Calculated properties

(11-22)-oriented hexagonal GdGa2 surface (P6/mmm, no. 191) by r²SCAN → work function φ 3.89 eV